First-principles data

At the HSE level, Ba4Bi2O (P21/m) shows a calculated minimum direct band gap of 1.08 eV, a calculated band gap including spin-orbit coupling of 0.61 eV and a calculated direct band gap with SOC of 0.61 eV.
According to HSE, NaNpOsO6 (P-31c) has a calculated minimum direct band gap of 2.10 eV.
According to HSE, monoclinic Dy4B4O11F2 (C2/c) (remark: 4f levels left out) has a calculated minimum direct band gap of 7.43 eV.
At the HSE level, triclinic C17H15ClO (P-1) shows a calculated minimum direct band gap of 2.89 eV and a calculated band gap including spin-orbit coupling of 2.87 eV.
According to HSE, monoclinic Cs2Cu3CoF12 (cesium copper cobalt fluoride) (C2/m) has a calculated minimum direct band gap of 0.14 eV.
At the r2SCAN+rVV10 level, monoclinic Ba2CeNpS6 (barium cerium neptunium sulfide) (P2_1/c) shows a calculated minimum direct band gap of 0.79 eV and a calculated band gap including spin-orbit coupling of 0.63 eV.
According to HSE, triclinic C18H16CoN6O2S2 (P-1) has a calculated minimum direct band gap of 3.01 eV.
According to r2SCAN+U, VOF (P21/c) has a calculated minimum direct band gap of 2.37 eV.
According to r2SCAN+U, tetragonal UYSi2O8 (I-4m2) has a calculated minimum direct band gap of 1.67 eV and a calculated band gap including spin-orbit coupling of 1.49 eV.
At the HSE level, orthorhombic RaGdCuS3 (radium gadolinium copper sulfide) (Cmcm) shows a calculated minimum direct band gap of 2.42 eV and a calculated band gap including spin-orbit coupling of 2.20 eV.
According to HSE, triclinic V2Fe3P6O24Te (P1) has a calculated minimum direct band gap of 0.65 eV and a calculated band gap including spin-orbit coupling of 0.65 eV.
At the r²SCAN level, Cs2GeTe3O12 (R-3m) shows a calculated minimum direct band gap of 1.60 eV and a calculated band gap including spin-orbit coupling of 1.35 eV.
According to r²SCAN, orthorhombic CeP2O7 (P2_12_12_1) has a calculated minimum direct band gap of 1.84 eV.
At the HSE level, tetragonal Tl3BeCl5 (thallium beryllium chloride) (I4/mcm) shows a calculated minimum direct band gap of 4.52 eV, a calculated band gap including spin-orbit coupling of 4.17 eV and a calculated direct band gap with SOC of 4.26 eV.
At the HSE level, orthorhombic Ba3GeO4 (Pmn2_1) shows a calculated minimum direct band gap of 3.59 eV and a calculated band gap including spin-orbit coupling of 3.58 eV.
According to HSE, monoclinic SrFrAsO4 (P2_1/m) has a calculated minimum direct band gap of 5.45 eV, a calculated band gap including spin-orbit coupling of 5.45 eV and a calculated direct band gap with SOC of 5.46 eV.